Q: What does PBE+rVV10L give for AlScIn4As5N [P3m1, #156] (remark: doubtful: it includes the strain energy of another functional's geometry)?
A: The heat of formation is -0.23 eV per atom.

Q: What does DFT (PBEsol) give for MoGe2 [Pnma] (remark: doubtful: it includes the strain energy of another functional's geometry)?
A: The heat of formation is -0.24 eV per atom.

Task: estimate the DFT (PBEsol) result for KCrSb2S7 [C2].
Answer: heat of formation -0.34 eV per atom

Q: What does PBE+D3(BJ) give for Si5C3Ge2 [Cm, #8] (remark: doubtful: it includes the strain energy of another functional's geometry)?
A: The heat of formation is 0.16 eV per atom.

Task: estimate the DFT (PBEsol) result for Ta2Se8I [I422, #97].
Answer: heat of formation -0.56 eV per atom

Task: estimate the DFT (PBEsol) result for ScInN2 [P4/mmm].
Answer: heat of formation -0.91 eV per atom

Q: What does PBE+D3(BJ) give for TaHfSe3Te [Pm, #6]?
A: The heat of formation is -0.91 eV per atom.

Q: What does PBE+D3(BJ) give for MoSSe [Cm, #8]?
A: The heat of formation is -0.85 eV per atom.

Task: estimate the DFT (PBE) result for CuTiSb [P6_3/mmc, #194].
Answer: heat of formation -0.17 eV per atom

Q: What does DFT (LDA) give for a sheet of WSSe [R3m] (1 layer)?
A: The heat of formation is -0.78 eV per atom.

Q: What does PET-MAD-S 1.6 (machine-learned potential) give for PtHfGe2 [Pmn2_1, #31]?
A: The heat of formation is -0.50 eV per atom.

Task: estimate the PET-OMAD-S (machine-learned potential) result for Al4As3P [Pm, #6].
Answer: heat of formation -0.20 eV per atom

Task: estimate the PET-MAD-S 1.6+D3(BJ) (machine-learned potential) result for Si2Se3S [P1].
Answer: heat of formation -0.58 eV per atom

Task: estimate the rSCAN result for In2AlGaP3As [Pm] (remark: doubtful: it includes the strain energy of another functional's geometry).
Answer: heat of formation -0.46 eV per atom

Q: What does TPSS give for antimony sulfide iodide [Pnma, #62] (remark: doubtful: it includes the strain energy of another functional's geometry)?
A: The heat of formation is -0.37 eV per atom.
In the lab, SbSI (phase not stated) shows a formation enthalpy of -25.4 kcal/mol (vapour pressure measurement).

Q: What does DFT (PBE) give for Zr3HfSi4Se4 [I4mm, #107] (remark: doubtful: it includes the strain energy of another functional's geometry)?
A: The heat of formation is -1.08 eV per atom.